Simulation summary

Within PBE+D3, the (010) surface of GaAlN2 (Cm) (6.3 Å film) is found to have a calculated band gap of 2.3 eV. Within PBEsol, the (100) facet of Sc₅InN₆ (C2/m) (9.5 Å thin film) is found to have a calculated band gap of 0.5 eV.